Computed values

cassiterite (tin dioxide), -2% uniaxial strain parallel to [001] by GGA-PBEsol (remark: without LO-TO splitting) → highest-frequency Γ mode without LO–TO splitting 738 cm⁻¹ [experimental value: unstrained SnO2 (rutile, P42/mnm): highest zone-centre phonon = 777 cm⁻¹ (single crystal, B2g mode)]
WRu2Co [P4/mmm] by GGA-PBEsol (remark: without LO-TO splitting) → highest-frequency Γ mode without LO–TO splitting 216 cm⁻¹
Al5InSb6 [P31m], +2% biaxial strain in the (0001) plane, other dimensions held by DFT-LDA (remark: without LO-TO splitting) → highest-frequency Γ mode without LO–TO splitting 307 cm⁻¹
tetragonal TaWCo6 [P4/mmm, tetragonal] by EAM (force field) (remark: without LO-TO splitting) → highest-frequency Γ mode without LO–TO splitting 291 cm⁻¹
trigonal HfTiO2 [P321, trigonal] by CHGNet 0.3.0 (machine-learned potential) (remark: without LO-TO splitting) → highest-frequency Γ mode without LO–TO splitting 427 cm⁻¹
MgCdSSe [P3m1], -1.6% biaxial strain in the (10-10) plane by GGA-PBE (remark: without LO-TO splitting) → highest-frequency Γ mode without LO–TO splitting 300 cm⁻¹
trigonal SrBiSbO6 [P312, trigonal], at 20 GPa by r²SCAN (remark: without LO-TO splitting) → highest-frequency Γ mode without LO–TO splitting 729 cm⁻¹
In2PSb [P3m1] by PET-OMat-S (machine-learned potential) (remark: without LO-TO splitting) → highest-frequency Γ mode without LO–TO splitting 274 cm⁻¹
NaCl-type scandium monocarbide by GGA-PBEsol (remark: without LO-TO splitting) → highest-frequency Γ mode without LO–TO splitting 433 cm⁻¹
monoclinic ScAlSi2O7 [C2, monoclinic] by SevenNet-l3i5 (machine-learned potential) (remark: without LO-TO splitting) → highest-frequency Γ mode without LO–TO splitting 1061 cm⁻¹
B2 NiMn [Pm-3m] by PET-OMat-S (machine-learned potential) (remark: without LO-TO splitting) → highest-frequency Γ mode without LO–TO splitting 243 cm⁻¹
tetragonal Ba2HgZnO4 [P4/mmm, tetragonal], biaxially strained by +2% in the (001) plane, cell otherwise fixed by MACE-MPA-0 (machine-learned potential) (remark: without LO-TO splitting) → highest-frequency Γ mode without LO–TO splitting 597 cm⁻¹